When a surface Zn atom (bonded to 3 O, and to O of the adsorbate; 1.1 Å below the adsorbate-free surface's top heavy atom) beside the adsorbed product of the step O-ZnEt* + H2O → O-Zn(OH)* + C2H6 (earlier: ZnEt2 binds at O-H and loses Et as C2H6) on amorphous InGaZnO₄ with a surface OH density of 6.9 nm⁻² (areal coverage of 0.86 per square nanometer) is calculated with r2SCAN on r2SCAN+rVV10 geometries (remark: one small patch, and a learned potential made the glass; the surface is metastable, as it has a lower form; the product may have lower forms), the Bader effective charge of zinc in the ground state is 1.33 e and the Bader charge on core-ionised Zn, counting the hole's positive charge is 1.93 e.
We ran r2SCAN on r2SCAN+rVV10 geometries on a surface Zn atom (bonded to 3 O, and to Cl of the adsorbate; 1.4 Å below the adsorbate-free surface's top heavy atom; one of 3 alike) beside reacted BCl3 (split into BCl (on O) and 2 × Cl (on Zn)) on hydroxylated wurtzite ZnO(0001) (5.6 bridging OH/nm²) (areal coverage of 0.92 per square nanometer) (remark: the slab has an unscreened polarization field; other products may be lower) and found that its Bader effective charge of zinc in the ground state is 1.25 e, its Bader charge on core-ionised Zn, counting the hole's positive charge is 1.82 e and its CLS_max − CLS_min for Zn 2p3/2 over like atoms (initial state) is 0.15 eV.